First-principles data

the reactant complex of the gas-phase protolysis Hf(CH3O)2(NH2)2 + NH3 → Hf(CH3O)(NH2)3 + CH3OH, singlet / ωB97X-D3(BJ) / entropy at 298 K and 1 bar relative to the separated reactants: -145.5 J/(mol K) / total Hirshfeld charge on the first reactant's atoms: -0.26 e
aqueous half-reaction [As(C6H4O2)(OH)4]⁻ + 2 e⁻ ⇌ [AsO2(C6H4O2)]³⁻ + 2 H2O, ligand, in any protonation state: catecholate / LC-ωPBE-D3(BJ)/SMD//B3LYP-D4 with no outer waters and a literature proton hydration energy (remark: the same calculation in ωB97M-V/SMD missed its lab check; the method's mean absolute error on like measurements is 0.44 V) / standard reduction potential vs SHE: -1.02 V
tungsten carbide (space group #187), vacancy-assisted platinum migration, replacing tungsten, with a tungsten-site vacancy as its partner / optB86b-vdW on r²SCAN geometries (remark: not checked against measurements; activation energies built on it missed their lab check) / migration barrier (within the (001) plane): 4.10 eV / upper bound on the migration barrier (in all three dimensions): 4.43 eV / top of the highest hop in which the guest moves (above the lowest guest-vacancy pair): 3.59 eV
Si(OH)₃-OH(aq) hydrolysis via Si–O scission, no further explicit waters, etchant at 1 mol/L, associative path / r²SCAN-D4/SMD//B3LYP-D4 (remark: this method missed its lab check) / Gibbs energy of the reactant complex relative to the separated reactants (25 °C): 3.1 kJ/mol / Gibbs energy of the first transition state relative to the separated reactants (Si-O forms, 25 °C): 104.3 kJ/mol / Gibbs energy of the intermediate relative to the separated reactants (adduct, 25 °C): 99.8 kJ/mol / Gibbs energy of the second transition state relative to the separated reactants (Si-O breaks and H transfer, 25 °C): 130.5 kJ/mol / Gibbs energy of the product complex relative to the separated reactants (25 °C): 4.4 kJ/mol
amorphous Ga-Zn mixed oxide with a molar Ga-to-Zn ratio of 2:1, Ga atom (bonded to 4 O; 3.43 Å from the defect) at interstitial H (charge -1; as H on metal; nearest metals Ga at 1.6 Å, Ga at 2.7 Å, Zn at 2.8 Å, Zn at 3.0 Å and Ga at 3.0 Å) / HSE06 on r²SCAN geometries (remark: such values missed their lab check; a learned potential made the glass; usually not the lowest form at this charge; includes a lasting rearrangement of the glass) / quadrupole coupling C_Q of ⁷¹Ga: -15.6 MHz
amorphous form of InGaZnO₄, Zn atom (neighbours O at 1.83, 1.86 and 1.91 Å; nearest metal Ga at 2.94 Å; 2.4 Å from the defect) at an O vacancy (charge +2; the missing O was bonded to 4 Zn; nearest metals Zn at 2.3 Å, Zn at 2.4 Å, Zn at 2.4 Å, Zn at 3.3 Å and Zn at 3.4 Å) / r2SCAN (remark: not checked against measurements; a learned potential made the glass; without the cell's charged background, about 0.2 eV higher per unit of positive charge; with the core hole its sign may differ) / initial-state Zn 1s binding-energy shift (relative to its element's mean in the defect-free film): 0.60 eV / initial-state Zn 1s binding-energy shift (relative to the same atom without the defect): 0.99 eV
holmium-doped ZrO₂ in the polar Pca2_1 phase, Ho on 18.8% of cation sites with compensating V_O on 4.69% of O sites, mechanically free, single Zr₂₆Ho₆O₆₁ SQS, monodomain, long axis as 1, polarization as 3, sign of P taken from the fluorite reference / PBEsol (remark: not checked against measurements; the polar phase is strongly distorted; a more distorted form of the stress-free polar phase is lower) / elastic constant C44: 60 GPa / elastic constant C55: 53 GPa / elastic constant C66: 71 GPa
the reaction Ir(CO)* → Ir* + CO* on Si-terminated IrSi(011) (axes b < a < c) precovered with 15.3 Si per nm², 1.57 nm² cell / optB88-vdW//rev-vdW-DF2 (remark: the same calculation in rev-vdW-DF2 missed its lab check on clean surfaces' barriers; the barrier may be far too high, as the path may not begin at the reactant's lowest pose; the surface itself rearranges; the layer is metastable; only an estimate, as no saddle converged) / energy of the transition state less that on the clean surface, both relative to the gas: -2.06 eV
α-cristobalite SiO2(101) with 4.9 single silanols per nm², band of the bend of OH bonded to Si (mixed with the Si-O stretch of OH bonded to Si; motion of the slab's own bonds; one mode per cell) at the reacting site before the step O-H* + Si(nPr)Cl3 → O-Si(nPr)Cl2* + HCl, 1.6 nm² cell / rev-vdW-DF2 (remark: such values missed their lab check in r2SCAN+rVV10) / harmonic wavenumber: 976 cm-1
zinc-blende GaP (space group F-43m), Hf on Ga's site, charge -1, spin 1, about C3v symmetry, nucleus: Ga with 4 P at 2.35 to 2.36 Å, 7.73 Å from the atom with the most spin, mean of 6 alike / DD-PBE0 on HSE06 geometries / net spin on the atom (in its Voronoi cell): 0.006 electrons
amorphous 2:1:3 indium-gallium-zinc oxide, In atom (bonded to 5 O at 2.08 to 2.25 Å), defect-free quenched configuration #3 / LAK on r²SCAN geometries (remark: such values missed their lab check, which had only other elements; a learned potential made the glass) / quadrupole coupling C_Q of ¹¹⁵In: 102 MHz
uncovered (0001) face of cobalt, C atom (bonded to 3 H and C) of intact adsorbed BuNH2, coverage 1.19 × 10¹⁴ cm⁻² / r²SCAN on r²SCAN+rVV10 geometries / Bader charge of C (ground state): 0.02 e